Simulation summary

* ordered NaTa0.5Nb0.5O3 (space group R-3): PBE (remark: doubtful) conduction-band effective mass 0.48 mₑ
* ordered Ge0.25Si0.75 (space group R3m), +3% biaxial (0001) strain at constant perpendicular cell length: GW (G₀W₀@PBE) calculated band gap 0.97 eV
* VTiO4 (space group Cmmm): PBEsol net spin moment 0.17 Bohr magnetons per atom
* LuYO3 (space group P63/mmc): PBEsol cell volume per atom 14.4 Å³ per atom
* cubic silver tantalate: LDA conduction-band effective mass 0.33 mₑ
* BiBa2SbS6 (space group C2/m), +4.5% axial strain in the [100] direction: SevenNet-0 (machine-learned potential) cell volume per atom 27.9 Å³ per atom
* InAu2 (space group P63/mmc): r2SCAN D_calc 14.73 g/cm³, mean nearest-neighbor separation 2.806 Å, unit cell dimension a 4.803 Å, lattice parameter c 5.742 Å, average Au-site bond length (first coordination sphere) 3.040 Å
* ordered MoS1.5Te0.5 (space group P3m1), +1.5% uniaxial deformation along [0001], cell otherwise fixed: PBE+D3(BJ) calculated band gap 0.38 eV
* Al2Ga4N5P (space group P3m1): revPBE calculated band gap 0.00 eV
* GaInNSb (space group P3m1), biaxially strained by -1% in the (0001) plane: PBEsol electronic density of states near the Fermi level (within about 0.2 eV) 0.229 states/eV per atom, strain energy 1.778 meV atom⁻¹, ⟨σ∥⟩ (tension positive) -1.258 GPa
* Sc2YN3 (space group Immm): PET-OMAD-S (machine-learned potential) bulk elastic modulus 188 GPa
* CSi9 (space group I-4m2): GFN1-xTB (tight binding) cell volume per atom 19.4 Å³ per atom
* NbRuPb2O6 (space group P4/mmm), at a pressure of 1.5 GPa: PET-OMat-S (machine-learned potential) cell volume per atom 13.1 Å³ per atom
* Ta3SbS10 (space group P4mm): PBEsol D_calc 3.121 g/cm³, mean nearest-neighbor separation 2.317 Å, unit cell dimension a 6.376 Å, lattice parameter c 12.89 Å, average distance from the S site to its 2 nearest neighbors 2.413 Å
* ordered In0.4Ga0.2Al0.4Sb (space group Cm), biaxially strained by -1.5% in the (001) plane: PBEsol calculated direct band gap 0.458 eV
* CoNi2Cu (space group I-4m2): PBEsol electronic density of states near the Fermi level (within about 0.2 eV) 1.085 states/eV per atom, mean Fermi speed 2.532 10⁵ m/s, spin polarisation near the Fermi level -68.72 %, highest spin magnetic moment among all atomic sites 1.664 μ_B, directionally averaged bare plasma frequency 5.839 eV, ħω_p,ab 6.033 eV
* ordered In0.5Ga0.5S0.25Se0.75 (space group P3m1): r2SCAN+D3(BJ)-ATM cell volume per atom 26.5 Å³ per atom
* Hg3Cd3SSe5 (space group P3m1): Stillinger-Weber (force field) lowest zone-center optical phonon frequency (negative if imaginary) 27.27 cm⁻¹
* ordered Cd0.5Zn0.5Te (space group P-4m2), -3% biaxial (001) strain at constant perpendicular cell length: PBE (remark: without LO-TO splitting) maximum zone-center phonon frequency (no LO-TO splitting) 178 cm⁻¹
* δ3-molybdenum mononitride: PBEsol unit cell dimension a 5.678 Å, lattice parameter c 5.628 Å, D_calc 9.296 g/cm³, mean nearest-neighbor separation 2.133 Å, smallest separation between any molybdenum atom and another atom 2.120 Å; vs observed: a = 5.725, c = 5.608 Å (hexagonal, superstructure cell with doubled axes); MoN (hexagonal): density 9.18 g/cm³ (theoretical (full) density)
* CaPd2As2 (space group I4/mmm): PBEsol c-axis resistivity–mean free path product 10.31 10⁻¹⁶ Ω m²
* HfTi4CN4 (space group R3m), biaxially strained by -2.25% in the (0001) plane: GFN1-xTB (tight binding) strain energy 13.92 meV atom⁻¹, ⟨σ∥⟩ (tension positive) -11.19 GPa
* Sn8CuAu (space group C222): PBE+D3(BJ) (remark: without LO-TO splitting) maximum zone-center phonon frequency (no LO-TO splitting) 176 cm⁻¹
* α-SnCN2H5I3 (space group Amm2), -1.5% axial strain in the [010] direction: PBEsol+D3(BJ) hole conductivity effective mass (directional harmonic mean) 0.102 mₑ